| formula | symmetry | system | theory | result |
|---|---|---|---|---|
| NbRuCu | P63/mmc | same cell size and shape as NbRuIr | HISS+SOC | theoretical energy band gap 0.00 eV |
| Zn2C | P63/mmc | same cell size and shape as Al2C | DFT (r2SCAN) | density of electronic states g(E) within roughly 0.2 eV on either side of the Fermi level 0.423 states/eV per atom |